gas-phase reaction InH2(NHMe) → InH + MeNH2 by CCSD(T)//PBE0-D3(BJ) (remark: not checked against measurements) => single-step enthalpy barrier at 298 K 192.7 kJ/mol
gas-phase ligand-exchange reaction In(CH3)3 + BCl3 → In(CH3)2Cl + BCl2CH3 by PW6B95-D3(BJ)//ωB97X-D3(BJ) (remark: not checked against measurements) => 298 K activation enthalpy for the singlet channel measured from the separated-reactant asymptote 16.5 kJ/mol
gas-phase reaction Si(CH3)3(N(C(CH3)(NCH3))(CH3)) → CH3NC(CH3)NCH2 + SiH(CH3)3 by rev-vdW-DF2//PBE0-D3(BJ) (remark: the same calculation in ωB97M-V missed its lab check on main-group barriers) => single-step activation enthalpy at 298 K 279.9 kJ/mol
gas-phase reaction SiMe3(NEtMe) → SiHMe3 + MeN=CHMe by CCSD(T)//PBE0-D3(BJ) (remark: not checked against measurements) => single-step enthalpy barrier at 298 K 325.7 kJ/mol